First-principles data

With ωB97M-V/SMD//B3LYP-D4, we obtain for the intermediate in the aqueous oxidation of the Si-Ge bond of Si(GeH3)3-GeH3 (a cluster model of SiGe) by H2O2 (3 further explicit waters, etchant at 1 mol/L, multistep oxidation; at this point: adduct) a Si-Ge WBO (bond to leaving group) of 0.75, an IAO partial charge of the central Si of 0.29 e, a q_IAO(leaving Ge) of 0.01 e and a Wiberg bond order (WBO) of the new silicon–oxygen bond of 0.31.

Calculations on the intermediate in the aqueous oxidation of the Si-Ge bond of Si(GeH3)2F-GeH3 (a cluster model of SiGe) by peracetic acid (3 further explicit waters, etchant at 1 mol/L, multistep oxidation; at this point: adduct) with ωB97M-V/SMD//B3LYP-D4 yield a Si-Ge WBO (bond to leaving group) of 0.93, an IAO partial charge of the central Si of 0.69 e, a q_IAO(leaving Ge) of 0.20 e and a Wiberg bond order (WBO) of the new silicon–oxygen bond of 0.33.

Calculations on the second transition state in the aqueous oxidation of the Si-Ge bond of Si(GeH3)(OH)2-GeH3 (a cluster model of SiGe) by H2O2 with F⁻ (3 further explicit waters, etchant at 1 mol/L, its parts already together, multistep oxidation; at this point: Si-Ge breaks) with ωB97M-V/SMD//B3LYP-D4 (remark: the vibrations don't confirm a saddle) yield a Si-Ge WBO (bond to leaving group) of 0.20, an IAO partial charge of the central Si of 1.53 e and a q_IAO(leaving Ge) of -0.37 e.

With ωB97M-V/SMD//B3LYP-D4, we obtain for intermediate 1 in the scission of the Si-Ge bond of SiGe (cluster model Si(SiH₃)₂(OH)-GeH₃) by the HF₂⁻ anion in an aqueous medium (3 further explicit waters, etchant at 1 mol/L, associative path; at this point: adduct) a Si-Ge WBO (bond to leaving group) of 0.94, an IAO partial charge of the central Si of 0.63 e, a q_IAO(leaving Ge) of 0.19 e and a Wiberg bond order (WBO) of the new silicon–fluorine bond of 0.37.